Relaxed structures from a DFT study of S on Te's site at the Te core of the 30° Shockley partial in ZnTe (F-43m)

They can include metastable forms and reference structures, such as a clean host or a free molecule. Learned potentials proposed many of the starting structures, and made any amorphous part.

The defect in the dipole's cell (STe287Zn288), relaxed in r2SCAN:
576
Lattice="23.1802 -21.2111 1.0321 21.8721 21.2111 -1.1864 0 0 17.2967" pbc="T T T"
Te 11.877 10.106 -0.561
Zn 14.384 10.984 -0.45
Zn 29.388 11.081 -0.528
Te 29.393 13.698 -0.498
Te 16.93 6.586 -0.386
Zn 26.926 7.532 -0.411
Te 19.413 10.128 -0.382
Te 26.908 10.164 -0.433
Zn 21.91 11.021 -0.379
Te 14.413 13.656 -0.444
Te 21.927 13.669 -0.356
Zn 16.927 14.531 -0.367
Zn 24.427 14.571 -0.389
Zn 24.515 3.98 -0.263
Te 24.453 6.621 -0.348
Zn 19.424 7.473 -0.349
Te 24.493 17.211 -0.327
Zn 19.508 18.09 -0.267
Te 22.049 3.078 -0.237
Zn 22.229 0.436 -0.065
Zn 29.671 0.51 -0.069
Te 19.766 -0.454 -0.046
Te 27.243 -0.453 -0.05
Zn 14.734 0.344 0.011
Te 24.937 -3.978 0.125
Zn 19.874 -3.098 0.103
Te 17.394 -3.978 0.154
Zn 27.43 -3.107 0.155
Te 30.057 -7.499 0.291
Te 32.581 -3.917 0.282
Te 15.001 -7.508 0.351
Zn 32.565 -6.615 0.378
Zn 12.463 -3.08 0.356
Zn 10.021 -6.62 0.587
Te 9.992 -4.023 0.569
Zn 35.121 -3.139 0.649
Te 40.165 -4.018 0.741
Zn 5.141 -3.094 0.779
Te 42.815 -0.462 0.899
Te 5.192 -0.449 0.918
Te 35.359 -0.446 0.942
Zn 2.745 0.451 1.019
Zn 40.358 0.455 0.955
Te 40.55 3.098 1.175
Zn 5.529 3.954 1.27
Zn 35.686 4.117 1.326
Te 35.669 6.728 1.396
Zn 33.168 0.74 1.539
Zn 8.109 7.457 1.488
Te 10.695 2.973 1.573
Te 33.178 3.299 1.594
Zn 30.652 7.595 1.608
Te 30.649 10.211 1.617
Zn 13.176 3.899 1.727
Te 13.155 6.572 1.679
Te 28.192 6.653 1.746
Te 15.651 10.12 1.723
Zn 25.653 11.045 1.737
Zn 28.158 14.582 1.68
Zn 28.225 4.024 1.823
Te 20.7 6.607 1.824
Zn 15.654 7.454 1.762
Zn 23.185 7.5 1.812
Te 23.164 10.144 1.783
Zn 18.153 11.002 1.776
Te 18.177 13.66 1.795
Te 25.662 13.681 1.763
Zn 20.684 14.549 1.811
Te 18.287 3.071 1.886
Te 25.783 3.087 1.909
Zn 20.765 3.959 1.908
Te 20.745 17.2 1.88
Zn 23.261 18.103 1.851
Zn 11.179 0.302 1.988
Te 23.505 -0.453 2.113
Te 30.971 -0.437 2.121
Zn 18.5 0.43 2.105
Zn 25.965 0.449 2.091
Te 16.054 -0.47 2.176
Te 26.161 -18.111 2.278
Zn 21.188 -17.21 2.307
Te 21.161 -3.976 2.275
Te 28.733 -3.972 2.344
Zn 16.159 -3.105 2.338
Zn 23.646 -3.1 2.267
Te 21.251 -14.565 2.388
Te 28.759 -14.591 2.403
Zn 23.761 -13.683 2.373
Te 23.776 -11.031 2.398
Zn 26.284 -10.163 2.419
Zn 18.78 -10.133 2.43
Te 18.746 -7.497 2.409
Te 26.271 -7.503 2.386
Zn 21.236 -6.62 2.364
Zn 28.775 -6.643 2.439
Zn 31.24 -3.118 2.392
Zn 16.306 -13.638 2.473
Te 31.302 -11.075 2.511
Te 16.284 -11.013 2.508
Zn 13.752 -6.638 2.53
Te 13.707 -4.024 2.485
Zn 33.809 -10.201 2.615
Te 33.823 -7.513 2.564
Zn 11.277 -10.13 2.675
Te 11.263 -7.516 2.722
Zn 36.343 -6.674 2.745
Te 36.394 -3.997 2.814
Zn 8.815 -3.101 2.807
Te 6.316 -4.001 2.937
Zn 38.933 -3.128 2.908
Te 8.866 -0.479 3.073
Te 39.087 -0.462 3.101
Zn 6.445 0.474 3.078
Zn 36.661 0.517 3.128
Zn 44.077 0.451 3.072
Te 1.483 -0.452 3.169
Te 6.781 3.103 3.444
Zn 39.353 4.021 3.352
Te 36.843 3.14 3.462
Zn 9.369 3.916 3.645
Zn 34.425 7.595 3.587
Te 9.355 6.587 3.675
Zn 31.883 4.138 3.777
Te 31.922 6.74 3.754
Zn 11.875 7.434 3.822
Te 11.883 10.119 3.767
Zn 29.39 11.079 3.794
Te 29.392 13.699 3.831
Te 14.51 3.05 3.945
Te 16.934 6.596 3.942
Zn 26.926 7.532 3.912
Te 19.412 10.131 3.944
Te 26.909 10.164 3.891
Zn 14.389 10.991 3.877
Zn 21.908 11.022 3.947
Te 14.417 13.662 3.882
Zn 24.425 14.568 3.936
Te 29.488 3.126 3.991
Zn 16.995 3.94 4.029
Te 24.453 6.621 3.976
Zn 19.427 7.478 3.979
Te 21.925 13.669 3.969
Zn 16.931 14.535 3.958
Te 24.471 17.21 4.005
Te 22.05 3.08 4.086
Zn 24.515 3.981 4.061
Zn 19.521 18.09 4.057
Te 12.358 -0.496 4.316
Te 19.779 -0.455 4.279
Te 27.24 -0.453 4.275
Zn 14.791 0.424 4.327
Zn 22.238 0.439 4.26
Zn 29.669 0.508 4.256
Zn 24.931 -17.22 4.448
Te 24.931 -3.977 4.448
Zn 19.901 -3.097 4.436
Te 22.407 -18.111 4.458
Te 25 -14.568 4.53
Te 22.499 -7.5 4.532
Zn 24.996 -6.63 4.536
Te 17.431 -3.987 4.501
Zn 27.425 -3.107 4.478
Te 17.517 -14.554 4.622
Zn 20.021 -13.669 4.558
Zn 27.523 -13.706 4.567
Te 20.022 -11.026 4.588
Te 27.541 -11.041 4.587
Zn 22.523 -10.148 4.559
Te 30.059 -7.507 4.617
Zn 17.491 -6.621 4.578
Te 32.581 -3.918 4.606
Zn 12.451 -3.105 4.641
Zn 30.058 -10.188 4.667
Zn 15.036 -10.139 4.686
Te 15.01 -7.517 4.681
Zn 32.564 -6.617 4.702
Te 12.534 -11 4.82
Zn 10.018 -6.629 4.908
Te 9.994 -4.02 4.973
Zn 35.12 -3.139 4.972
Te 40.174 -4.016 5.065
Zn 5.105 -3.091 5.122
Te 42.82 -0.462 5.224
Te 5.191 -0.445 5.232
Te 35.358 -0.446 5.265
Zn 2.744 0.455 5.341
Zn 40.361 0.454 5.279
Zn 10.044 0.295 5.403
Te 40.55 3.098 5.497
Zn 5.535 3.963 5.616
Zn 35.687 4.116 5.655
Te 35.67 6.726 5.732
Te 10.587 2.961 5.812
Zn 8.119 7.438 5.848
Zn 33.168 0.74 5.867
Te 33.179 3.298 5.921
Zn 30.652 7.597 5.932
Te 30.65 10.212 5.941
Te 13.128 6.517 6.004
Te 15.642 10.101 6.048
Zn 28.149 14.578 6.011
Zn 13.134 3.812 6.059
Zn 28.224 4.025 6.147
Te 20.702 6.607 6.148
Te 28.192 6.654 6.07
Zn 15.626 7.428 6.089
Zn 23.186 7.499 6.136
Te 23.163 10.142 6.107
Zn 18.145 10.992 6.103
Zn 25.652 11.041 6.061
Te 18.175 13.653 6.12
Te 25.657 13.676 6.088
Zn 20.682 14.546 6.138
Te 18.293 3.07 6.215
Te 25.782 3.088 6.234
Zn 20.769 3.959 6.235
Te 20.747 17.198 6.212
Zn 23.265 18.102 6.194
Te 23.505 -0.453 6.441
Te 30.97 -0.437 6.446
Zn 18.504 0.427 6.422
Zn 25.966 0.45 6.418
Te 16.057 -0.466 6.492
Te 26.165 -18.108 6.604
Zn 21.188 -17.211 6.63
Te 21.167 -3.977 6.613
Zn 23.651 -3.1 6.597
Te 21.251 -14.565 6.71
Te 28.761 -14.586 6.738
Zn 23.761 -13.683 6.695
Te 23.775 -11.031 6.72
Zn 26.283 -10.162 6.742
Te 18.749 -7.498 6.741
Te 26.27 -7.502 6.708
Zn 21.238 -6.62 6.692
Te 28.732 -3.97 6.666
Zn 16.15 -3.105 6.653
Zn 31.24 -3.119 6.715
Zn 16.306 -13.639 6.801
Te 31.305 -11.086 6.848
Te 16.286 -11.014 6.839
Zn 18.782 -10.134 6.759
Zn 13.752 -6.624 6.845
Zn 28.774 -6.641 6.759
Te 13.695 -4.011 6.805
Zn 33.807 -10.198 6.943
Te 33.823 -7.512 6.889
Zn 11.277 -10.123 7.004
Te 11.263 -7.508 7.052
Zn 36.342 -6.673 7.07
Te 36.394 -3.997 7.137
Zn 8.775 -3.06 7.18
Zn 38.934 -3.129 7.229
Te 6.298 -4.011 7.269
Te 39.088 -0.463 7.424
Zn 6.48 0.387 7.404
Zn 44.082 0.45 7.397
Te 1.491 -0.452 7.496
Te 8.876 -0.504 7.546
Zn 36.661 0.513 7.451
Zn 39.355 4.019 7.676
Te 6.761 3.05 7.779
Te 36.846 3.134 7.787
Zn 34.421 7.612 7.918
Zn 9.353 3.773 7.991
Te 9.363 6.498 8.018
Zn 31.884 4.144 8.102
Te 31.923 6.747 8.08
Zn 11.861 7.415 8.141
Te 11.877 10.104 8.089
Zn 29.389 11.082 8.116
Zn 26.926 7.532 8.237
Te 26.909 10.164 8.215
Zn 14.383 10.982 8.199
Te 14.413 13.655 8.205
Te 29.395 13.7 8.156
Te 14.489 3.005 8.271
Te 29.49 3.13 8.316
Zn 16.963 3.922 8.344
Te 16.928 6.583 8.263
Te 24.453 6.621 8.301
Zn 19.421 7.472 8.301
Te 19.412 10.126 8.268
Zn 21.909 11.02 8.272
Te 21.926 13.668 8.294
Zn 16.926 14.53 8.281
Zn 24.427 14.571 8.263
Te 24.494 17.212 8.344
Te 22.049 3.078 8.413
Zn 24.515 3.981 8.386
Zn 19.509 18.089 8.379
Te 12.336 -0.563 8.511
Te 19.768 -0.455 8.606
Te 27.243 -0.453 8.6
Zn 22.23 0.437 8.585
Zn 29.671 0.51 8.581
Zn 14.729 0.338 8.654
Te 22.406 -18.112 8.782
Zn 24.929 -17.22 8.771
Te 17.406 -3.98 8.835
Te 24.938 -3.978 8.774
Zn 19.883 -3.098 8.766
Zn 27.43 -3.107 8.804
Te 17.521 -14.557 8.946
Te 24.997 -14.567 8.854
Zn 20.025 -13.671 8.882
Zn 27.516 -13.7 8.894
Te 20.027 -11.029 8.913
Te 27.538 -11.036 8.911
Zn 22.527 -10.15 8.884
Te 22.503 -7.502 8.857
Te 30.056 -7.498 8.94
Zn 17.485 -6.613 8.904
Zn 24.999 -6.632 8.861
Te 32.581 -3.916 8.929
Zn 30.053 -10.175 8.986
Zn 15.032 -10.13 9.012
Te 15.003 -7.507 9.004
Zn 32.565 -6.615 9.026
Zn 12.47 -3.092 9.015
Te 12.526 -10.98 9.159
Zn 10.022 -6.613 9.24
Te 9.995 -4.014 9.35
Zn 35.121 -3.139 9.296
Te 40.166 -4.019 9.387
Zn 5.141 -3.092 9.476
Te 42.816 -0.462 9.546
Te 5.186 -0.446 9.579
Te 35.359 -0.446 9.589
Zn 40.359 0.454 9.602
Zn 2.739 0.452 9.678
Te 40.551 3.098 9.823
Zn 5.522 3.958 9.931
Zn 35.689 4.113 9.976
Te 35.674 6.723 10.051
Zn 8.108 7.454 10.136
Zn 33.169 0.74 10.189
Te 10.68 2.944 10.22
Te 33.18 3.298 10.244
Te 13.148 6.556 10.328
Zn 30.654 7.604 10.258
Te 30.651 10.222 10.266
Zn 28.155 14.586 10.335
Zn 13.16 3.877 10.376
Te 28.195 6.66 10.395
Zn 15.646 7.443 10.411
Te 15.647 10.111 10.372
Te 23.167 10.143 10.433
Zn 18.148 10.996 10.426
Zn 25.657 11.046 10.387
Te 18.173 13.655 10.444
Te 25.664 13.682 10.414
Te 18.281 3.066 10.534
Zn 28.226 4.03 10.472
Te 20.699 6.605 10.472
Zn 23.184 7.5 10.461
Zn 20.679 14.546 10.46
Te 20.734 17.197 10.532
Zn 23.246 18.102 10.507
Zn 11.152 0.263 10.638
Te 25.784 3.091 10.558
Zn 20.76 3.956 10.557
Zn 25.967 0.452 10.74
Te 16.045 -0.478 10.823
Te 23.507 -0.452 10.762
Te 30.971 -0.437 10.771
Zn 18.493 0.424 10.754
Te 26.156 -18.11 10.93
Te 21.169 -3.978 10.932
Zn 23.652 -3.099 10.919
Zn 21.189 -17.211 10.955
Te 21.252 -14.566 11.036
Zn 23.762 -13.684 11.021
Te 23.777 -11.032 11.046
Te 26.271 -7.503 11.034
Zn 21.238 -6.621 11.015
Te 28.734 -3.971 10.992
Zn 16.128 -3.11 11.007
Zn 31.241 -3.118 11.04
Te 28.756 -14.589 11.057
Zn 16.309 -13.639 11.122
Zn 26.284 -10.163 11.069
Zn 18.784 -10.135 11.08
Te 18.75 -7.5 11.061
Zn 28.776 -6.643 11.088
Te 31.301 -11.077 11.159
Te 16.289 -11.014 11.159
Te 33.822 -7.515 11.212
Zn 13.749 -6.633 11.175
Te 13.666 -4.024 11.176
Zn 33.808 -10.203 11.264
Zn 11.266 -10.09 11.347
Te 11.248 -7.465 11.405
Zn 36.342 -6.676 11.393
Te 36.393 -3.999 11.461
Te 6.361 -4.003 11.621
Zn 38.932 -3.13 11.554
Zn 8.908 -3.176 11.681
Te 39.088 -0.464 11.748
Zn 6.448 0.443 11.742
Zn 44.07 0.452 11.722
Te 1.474 -0.453 11.822
Te 8.864 -0.533 11.77
Zn 36.662 0.512 11.775
Zn 39.355 4.02 12
Te 6.784 3.079 12.09
Te 36.846 3.134 12.111
Zn 34.424 7.6 12.235
Zn 9.366 3.907 12.289
Te 9.353 6.578 12.322
Zn 31.884 4.142 12.425
Te 31.923 6.745 12.402
Te 11.88 10.113 12.415
Zn 29.418 11.123 12.441
Zn 11.873 7.428 12.469
Te 26.931 10.189 12.539
Zn 14.386 10.987 12.525
Te 14.414 13.658 12.53
Te 29.433 13.755 12.478
Te 14.492 3.015 12.593
Te 29.49 3.13 12.639
Te 16.926 6.58 12.59
Te 24.462 6.631 12.624
Zn 19.419 7.469 12.627
Zn 26.936 7.552 12.56
Te 19.409 10.123 12.592
Zn 21.905 11.016 12.596
Te 21.92 13.664 12.617
Zn 16.927 14.532 12.606
Zn 24.42 14.565 12.585
Te 22.051 3.083 12.734
Zn 16.977 3.919 12.676
Zn 24.517 3.989 12.709
Te 24.462 17.205 12.655
Zn 19.509 18.089 12.705
Te 19.777 -0.455 12.926
Te 27.242 -0.452 12.924
Zn 22.237 0.441 12.907
Zn 29.671 0.51 12.905
Te 12.329 -0.563 12.965
Zn 14.762 0.38 12.975
Te 22.405 -18.111 13.109
Zn 24.93 -17.22 13.1
Te 24.937 -3.977 13.098
Zn 19.896 -3.097 13.086
Zn 27.429 -3.105 13.127
Te 24.999 -14.568 13.18
Zn 20.024 -13.67 13.207
Zn 27.523 -13.708 13.223
Te 20.026 -11.028 13.237
Te 27.54 -11.043 13.238
Zn 22.526 -10.149 13.208
Te 22.502 -7.501 13.181
Zn 17.489 -6.624 13.227
Zn 24.998 -6.63 13.185
Te 17.424 -3.991 13.151
Te 17.521 -14.556 13.27
Zn 30.057 -10.19 13.316
Zn 15.04 -10.135 13.335
Te 15.008 -7.516 13.329
Te 30.058 -7.508 13.266
Zn 32.564 -6.618 13.35
Te 32.581 -3.919 13.254
Zn 12.24 -3.187 13.312
Te 12.536 -10.992 13.468
Zn 10.02 -6.404 13.557
S 10.012 -4.038 13.595
Zn 35.12 -3.14 13.621
Te 40.166 -4.019 13.713
Zn 5.095 -3.11 13.774
Te 5.176 -0.46 13.886
Te 42.815 -0.462 13.874
Te 35.358 -0.447 13.913
Zn 40.357 0.453 13.928
Zn 2.736 0.455 13.991
Zn 10.065 0.325 14.058
Te 40.549 3.097 14.147
Zn 5.547 3.942 14.268
Zn 35.689 4.113 14.301
Te 35.674 6.722 14.374
Zn 33.168 0.74 14.511
Te 10.59 2.967 14.462
Zn 8.117 7.435 14.494
Te 33.18 3.298 14.568
Zn 30.653 7.605 14.578
Te 30.65 10.223 14.589
Zn 13.141 3.809 14.709
Te 13.128 6.513 14.651
Te 28.194 6.661 14.717
Zn 15.626 7.425 14.736
Te 15.64 10.098 14.696
Zn 25.655 11.041 14.707
Te 25.658 13.675 14.734
Zn 28.145 14.582 14.65
Zn 28.225 4.03 14.794
Te 20.702 6.605 14.795
Zn 23.186 7.499 14.783
Te 23.166 10.142 14.754
Zn 18.143 10.989 14.75
Te 18.172 13.65 14.768
Zn 20.678 14.544 14.785
Zn 23.247 18.102 14.835
Te 18.29 3.066 14.861
Te 25.783 3.091 14.881
Zn 20.767 3.957 14.881
Te 20.735 17.196 14.858
Te 16.048 -0.468 15.139
Te 23.506 -0.452 15.088
Te 30.971 -0.437 15.094
Zn 18.498 0.423 15.067
Zn 25.966 0.452 15.065
Zn 23.652 -3.098 15.244
Te 26.168 -18.11 15.254
Zn 21.186 -17.21 15.28
Zn 23.76 -13.683 15.344
Zn 21.239 -6.621 15.339
Te 21.169 -3.977 15.257
Te 28.733 -3.97 15.315
Zn 16.101 -3.105 15.275
Te 21.25 -14.565 15.36
Te 28.764 -14.602 15.388
Zn 16.309 -13.64 15.447
Te 23.776 -11.031 15.37
Zn 26.283 -10.162 15.391
Zn 18.785 -10.136 15.406
Te 18.75 -7.5 15.388
Te 26.271 -7.502 15.357
Zn 28.775 -6.641 15.408
Te 13.635 -4.015 15.426
Zn 31.241 -3.119 15.364
Te 31.304 -11.089 15.495
Te 16.29 -11.016 15.485
Te 33.821 -7.513 15.537
Zn 13.745 -6.625 15.495
Zn 33.805 -10.2 15.59
Zn 11.263 -10.085 15.626
Zn 8.886 -3.155 15.575
Te 11.241 -7.458 15.662
Zn 36.341 -6.675 15.718
Te 36.392 -3.998 15.786
Te 6.352 -4.016 15.881
Zn 38.93 -3.129 15.879
Zn 6.508 0.349 16.038
Zn 44.077 0.451 16.047
Te 8.887 -0.612 16.131
Te 1.483 -0.453 16.144
Te 39.086 -0.464 16.073
Zn 36.66 0.513 16.1
Zn 39.354 4.019 16.325
Te 6.78 3.021 16.428
Te 36.845 3.135 16.435
Zn 9.359 3.782 16.642
Zn 34.421 7.613 16.551
Zn 31.884 4.144 16.748
Te 9.364 6.502 16.665
Te 31.922 6.747 16.724
Zn 11.863 7.419 16.787
Te 14.496 3.01 16.922
Te 29.489 3.13 16.962
Zn 16.97 3.926 16.992
Te 12.34 -0.548 17.159
Te 22.406 -18.111 17.431
Zn 24.93 -17.221 17.418
Te 24.997 -14.567 17.502
Zn 20.024 -13.671 17.532
Zn 27.517 -13.702 17.539
Zn 22.526 -10.15 17.533
Te 22.503 -7.501 17.505
Zn 17.482 -6.612 17.547
Zn 24.999 -6.631 17.509
Te 17.52 -14.557 17.595
Te 20.027 -11.028 17.562
Te 27.539 -11.038 17.559
Zn 30.053 -10.176 17.634
Zn 15.032 -10.131 17.654
Te 12.524 -10.977 17.773
